* HCOOH adsorbate on Ru(101̄5) with a preadsorbed chd density of 1.2 nm⁻², 1.69 nm² cell, chd: 1,3-cyclohexadiene: rev-vdW-DF2 Bader charge on the adsorbate (net) -0.51 e, ΔWF on adsorption 0.05 eV, highest-frequency harmonic mode of the adsorbate 3411 cm-1